Computed values

| Crystal | Symmetry | Theory | Remark | Cell volume per atom [Å^3/atom] |
|---|---|---|---|---|
| MgBeSi₂P₄ | I4̄, no. 82 | r2SCAN-L | - | 18.6 |
| Ni3CdO7 | R-3 | GAM | - | 12.2 |
| BaLa2Co | P-3m1 | hybrid DFT (HSE06) | - | 37.5 |
| ZrPt₄Hg₂Au₂ | Imm2, no. 44 | MACE-MPA-0 (machine-learned potential) | - | 17.7 |
| Sc₃Co₂Si₄ | C2/m, no. 12 | DFT-PBEsol | - | 15.0 |
| CuIn₃ | P2₁/m, no. 11 | DFT (r2SCAN) | - | 21.6 |
| NpPd₂Si₂ | I4/mmm, no. 139 | PET-OMat-S (machine-learned potential) | not the ground state | 17.1 |
| Zr₂Ru₃NiSi₃ | Amm2, no. 38 | DFT-PBEsol | - | 14.6 |